Simulation summary

rhombohedral ordered Na0.8Li0.2At (No. 166) / r²SCAN+rVV10 / ΔEf: -1.23 eV atom⁻¹